DFT results

At the RPBE+D3 level, As_S (site 2 of 2) in 4H-SnS2 (1 out of 16) (remark: doubtful) shows a total spin magnetic moment of the cell of 0.926 μB. At the LDA level, O_Cl in CuCl [Pa-3] (1 out of 16) (remark: doubtful: the moment doesn't fit the electron count, so bands are partly filled on this k-mesh) shows a total spin magnetic moment of the cell of 0.890 μB and a maximum spin magnetic moment on a single atom of 0.141 μB. At the PBE+D3(BJ) level, I_Se (site 2 of 2) in Al4TeSe2S [P3m1] (1 out of 8) (remark: doubtful: the moment doesn't fit the electron count, so bands are partly filled on this k-mesh) shows a total spin magnetic moment of the cell of 0.781 μB and a maximum spin magnetic moment on a single atom of 0.041 μB. According to PBEsol, N_O (site 3 of 6) in Ga3AlO6 [Cm] (8.33% N doping) has a total spin magnetic moment of the cell of 1 μB and a maximum spin magnetic moment on a single atom of 0.441 μB. At the PBEsol level, a neutral Mn vacancy in NaMnO2 [P-1] (24-atom cell) shows a total spin magnetic moment of the cell of 5 μB and a maximum spin magnetic moment on a single atom of 3.408 μB. At the mBJ level, As_S in NaBiS2 [R-3m] (1 out of 14) shows a total spin magnetic moment of the cell of 1 μB and a maximum spin magnetic moment on a single atom of 0.239 μB. According to PBE, a neutral Mg vacancy (site 2 of 2) in Mg3Zn2O5 [R-3m] (40-atom cell) has a total spin magnetic moment of the cell of 2 μB and a maximum spin magnetic moment on a single atom of 0.213 μB. According to PBE, Vac_Zr^{×} in BaZrO3 [I4/mcm] (30 atoms/cell) has a total spin magnetic moment of the cell of 3.929 μB and a maximum spin magnetic moment on a single atom of 0.482 μB. According to r²SCAN+rVV10, Ce_In in InScO3 [R3c] (1 out of 8) has a total spin magnetic moment of the cell of 0.926 μB and a maximum spin magnetic moment on a single atom of 0.837 μB. At the PBEsol level, a neutral Si vacancy in Mg2SnSiN4 [I-4] (40-atom cell) shows a total spin magnetic moment of the cell of 4.002 μB and a maximum spin magnetic moment on a single atom of 0.539 μB. At the rev-vdW-DF2 level, N_i^{×} in BN [P-6m2] (36 atoms/cell) shows a total spin magnetic moment of the cell of 0.998 μB and a maximum spin magnetic moment on a single atom of 0.143 μB. According to WC, Cd_Sc in ScGaZnO4 [R3m] (1 out of 4) has a total spin magnetic moment of the cell of 0.993 μB and a maximum spin magnetic moment on a single atom of 0.087 μB.